Computed values

| crystal | system | theory | remark | result |
|---|---|---|---|---|
| (101) surface of α-cristobalite SiO<sub>2</sub> with a single-silanol density of 4.9 nm⁻² | O atom (in C10H26MoN3O; bonded to H and Mo; accepting 2 H bonds from O, donating an H bond to O) of the adsorbed product of the step O-Mo(NtBu)2(NMe2)* + H2O → O-Mo(NtBu)(NHtBu)(NMe2)(OH)* (earlier: Mo(NtBu)2(NMe2)2 binds at O-H and loses NMe2 as HNMe2), coverage 0.61 × 10¹⁴ cm⁻² | HSE06 ΔSCF on r2SCAN+rVV10 geometries | its lab check passed, but had no case like this; the product may have lower forms | O 1s binding energy (referenced to the vacuum level of the adsorbate-free surface, calibrated to one measured line) 536.43 eV; O 1s binding energy shift relative to the substrate peak -1.53 eV |
| (-111)-oriented monoclinic HfO<sub>2</sub> after surface hydroxylation (2.3 × 10¹⁴ terminal and 2.3 × 10¹⁴ bridging OH groups/cm²) | surface O atom (bonded to Hf, and to P of the adsorbate; 0.1 Å above the adsorbate-free surface's top heavy atom) beside reacted PCl3 (split into Cl2P (on Hf and O) and Cl (on Hf)), coverage 0.76 × 10¹⁴ cm⁻² | r2SCAN ΔSCF on r2SCAN+rVV10 geometries | its lab check passed, but had no case like this; other products may be lower | O 1s binding energy (referenced to the vacuum level of the adsorbate-free surface, calibrated to one measured line) 536.67 eV; O 1s binding energy shift relative to the substrate peak 1.47 eV; initial-state component of the O 1s binding energy shift with respect to the substrate line 0.79 eV; final-state (screening) contribution to the O 1s binding energy shift from the substrate line 0.68 eV |
| bare MgO(100) | surface O atom (bonded to 4 Mg, and to C of the adsorbate; 0.3 Å above the adsorbate-free surface's top heavy atom) beside intact adsorbed hexafluorobutadiene, coverage 0.71 per nm² | r2SCAN ΔSCF on r2SCAN+rVV10 geometries | its lab check passed, but had no case like this; at best metastable, as a reacted form is lower | O 1s binding energy (referenced to the vacuum level of the adsorbate-free surface, calibrated to one measured line) 537.11 eV; O 1s binding energy shift relative to the substrate peak 3.24 eV; initial-state component of the O 1s binding energy shift with respect to the substrate line 2.78 eV; final-state (screening) contribution to the O 1s binding energy shift from the substrate line 0.46 eV |
| bare rutile TiO2(110) | O atom (in ClMoO2; bonded to Mo) of reacted MoO2Cl2 (split into ClMoO2 (on O and Ti) and Cl (on Ti)), coverage 0.87 per nm² | PBEsol ΔSCF on r2SCAN+rVV10 geometries | its lab check passed, but had no case like this; other products may be lower | O 1s binding energy (referenced to the vacuum level of the adsorbate-free surface, calibrated to one measured line) 537.10 eV; O 1s binding energy shift relative to the substrate peak 0.98 eV |
| hydroxylated bixbyite In2O3(111), with 3.4 bridging OH per nm² | surface O atom (bonded to In, and to Si of the adsorbate; accepting an H bond from O; 0.6 Å above the adsorbate-free surface's top heavy atom) beside reacted SiMe3Cl (split into C3H9Si (on O) and Cl (on In)), coverage 0.56 per nm² | PBEsol ΔSCF on r2SCAN+rVV10 geometries | its lab check passed, but had no case like this; other products may be lower | O 1s binding energy (referenced to the vacuum level of the adsorbate-free surface, calibrated to one measured line) 534.26 eV; O 1s binding energy shift relative to the substrate peak 0.21 eV |
| Mo(110)–monoclinic HfO<sub>2</sub>(010)–Mo(110) junction with O added at an areal density of 5.6 nm⁻² | O atom (bonded to 1 Ti at 1.92 Å, 1 Mo at 2.01 Å and 1 Hf at 2.05 Å; bonded to the added Ti; 1.9 Å into the monoclinic HfO2(010) from the electrode's outer plane) at Ti on Hf's site (3.2 Å into the monoclinic HfO2(010) from the electrode's outer plane) in a stack | r2SCAN ΔSCF | atoms' shifts narrowly missed their lab check; one small model of the interface; the oxide's binding energies are probably too high | O 1s BE (vs. E<sub>F</sub>, calibrated to one measured line) 530.06 eV |
| hydroxylated monoclinic ZrO2(-111), with 4.5 bridging OH per nm² | surface O atom (bonded to 3 Zr, and to P of the adsorbate; 0.6 Å below the adsorbate-free surface's top heavy atom) beside reacted PCl3 (split into ClP (on O) and 2 × Cl (on Zr)), coverage 0.75 per nm² | r2SCAN ΔSCF on r2SCAN+rVV10 geometries | its lab check passed, but had no case like this; other products may be lower | O 1s binding energy (referenced to the vacuum level of the adsorbate-free surface, calibrated to one measured line) 536.44 eV; O 1s binding energy shift relative to the substrate peak 1.78 eV; initial-state component of the O 1s binding energy shift with respect to the substrate line 1.36 eV; final-state (screening) contribution to the O 1s binding energy shift from the substrate line 0.42 eV |
| 0.5 ML O(3-fold hollow)/Mo(110)-(2×1) | O atom (in C9H21O3Ti; bonded to C and Ti; one of 2 alike) of reacted Ti(OiPr)4 (split into C9H21O3Ti (on Mo and O) and C3H7O (on Mo)), coverage 0.55 × 10¹⁴ cm⁻² | RPBE ΔSCF on r2SCAN+rVV10 geometries | its lab check passed, but had no case like this; other products may be lower | O 1s binding energy (referenced to the Fermi level, calibrated to one measured line) 530.91 eV |
| TiSi<sub>2</sub>(001) (Strukturbericht C54, clean surface) | O atom (in C6MoO5; bonded to C; one of 4 alike) of reacted Mo(CO)6 (split into C6MoO5 (on Si and Ti) and O (on Si and Ti)), coverage 0.64 × 10¹⁴ cm⁻² | RPBE ΔSCF on r2SCAN+rVV10 geometries | its lab check passed, but had no case like this; the thin slab distorts; the surface is metastable, as it has a lower form; other products may be lower | O 1s binding energy (referenced to the Fermi level, calibrated to one measured line) 532.46 eV |
| amorphous Si<sub>3</sub>N<sub>4</sub> (F: 4.3 nm⁻², NH: 4.3 nm⁻²) | O atom (in O2; bonded to O) of reacted O3 (split into O (on N) and O2 (on Si)), coverage 0.86 × 10¹⁴ cm⁻² | PBEsol ΔSCF on r2SCAN+rVV10 geometries | its lab check passed, but had no case like this; one small patch, and a learned potential made the glass; the surface is metastable, as it has a lower form; other products may be lower; less sure, as electrons probably drifted into a level that the hole pulls down | O 1s binding energy (referenced to the vacuum level of the adsorbate-free surface, calibrated to one measured line) 536.78 eV |
| Ge(100)-(2×1), with one Cl on each dimer atom | O atom (in O4Ru; bonded to Ru, and to 2 Ge of the surface) of reacted RuO4 (inserted into a surface bond), coverage 0.78 per nm² | PBEsol ΔSCF on r2SCAN+rVV10 geometries | its lab check passed, but had no case like this; other products may be lower | O 1s binding energy (referenced to the vacuum level of the adsorbate-free surface, calibrated to one measured line) 537.10 eV |
| pristine hexagonal La<sub>2</sub>O<sub>3</sub>(0001) | O atom (bonded to C, and to La of the surface; one of 3 alike) of intact adsorbed Mo(CO)6, coverage 0.83 × 10¹⁴ cm⁻² | PBEsol ΔSCF on r2SCAN+rVV10 geometries | its lab check passed, but had no case like this; a bond of the surface opens; a little less sure, as it converged slowly | O 1s binding energy (referenced to the vacuum level of the adsorbate-free surface, calibrated to one measured line) 537.55 eV |
| am-Ta<sub>2</sub>O<sub>5</sub> with a surface OH concentration of 4.7 per nm² | surface O atom (bonded to Ta, and to Ta of the adsorbate; 1.3 Å below the adsorbate-free surface's top heavy atom) beside the adsorbed product of the step O-H* + Ta(NtBu)(NEt2)3 → O-Ta(NtBu)(NEt2)2* + HNEt2, coverage 0.79 × 10¹⁴ cm⁻² | HSE06 ΔSCF on r2SCAN+rVV10 geometries | its lab check passed, but had no case like this; one small patch, and a learned potential made the glass; the surface is metastable, as it has a lower form; the product may have lower forms | O 1s binding energy (referenced to the vacuum level of the adsorbate-free surface, calibrated to one measured line) 534.27 eV; O 1s binding energy shift relative to the substrate peak -1.04 eV |
| hydroxylated α-Al2O3(0001), with 15.3 bridging OH per nm² | surface O atom (bonded to H and Al, and to W of the adsorbate; donating 2 H bonds to O; 0.7 Å above the adsorbate-free surface's top heavy atom) beside intact adsorbed WOCl4, coverage 0.73 per nm² | PBEsol ΔSCF on r2SCAN+rVV10 geometries | its lab check passed, but had no case like this; a bond of the surface opens | O 1s binding energy (referenced to the vacuum level of the adsorbate-free surface, calibrated to one measured line) 536.20 eV; O 1s binding energy shift relative to the substrate peak 1.86 eV |
| hydroxylated wurtzite ZnO(0001), with 5.6 bridging OH per nm² | surface O atom (bonded to H and Zn, and to Sn of the adsorbate; 0.7 Å above the adsorbate-free surface's top heavy atom) beside the adsorbed product of the step O-Sn(OMe)3* + H2O → O-Sn(OH)(OMe)2* + MeOH (earlier: Sn(OMe)4 monomer binds at O-H and loses OMe as MeOH), coverage 0.92 per nm² | HSE06 ΔSCF on r2SCAN+rVV10 geometries | its lab check passed, but had no case like this; the slab has an unscreened polarization field; the slab's own field lowers the top's lines by roughly 0.2 eV against the substrate's; the product may have lower forms | O 1s binding energy (referenced to the vacuum level of the adsorbate-free surface, calibrated to one measured line) 535.31 eV; O 1s binding energy shift relative to the substrate peak 2.20 eV |
| clean (100)-oriented TiN surface | O atom (bonded to C, and to Ti of the surface) of intact adsorbed HCHO, coverage 0.86 × 10¹⁴ cm⁻² | r2SCAN ΔSCF on r2SCAN+rVV10 geometries | its lab check passed, but had no case like this | O 1s binding energy (referenced to the Fermi level, calibrated to one measured line) 530.54 eV |